Calculated properties

| crystal | system | functional | remark | result |
|---|---|---|---|---|
| cleavage of the Ge–Se bond by H3PO4 in water for the GeH2(OH)-SeGeH3 cluster model of GeSe | 3 additional explicit water molecules, 1 M etchant, direct pathway without adduct formation | r²SCAN-D4/SMD//B3LYP-D4 | this method missed its lab check; no saddle was found, so a constrained structure stands in for it | Gibbs energy of the transition state relative to the separated reactants (Ge-O forms and Ge-Se breaks, 25 °C) 73.4 kJ/mol |
| aqueous oxidation of the Ge-Ge bond of GeH3-GeH3 (a cluster model of germanium) by peracetic acid | etchant conc. 1 M, single-step oxidation, 3 added explicit H₂O | ωB97M-V/C-PCM//B3LYP-D4 | this method missed its lab check; probably too high, as this functional overestimates saddles with a long O-O bond | Gibbs energy of the transition state relative to the separated reactants (2 Ge-O bonds form, Ge-Ge breaks, O-O breaks and H transfer, 25 °C) 164.0 kJ/mol |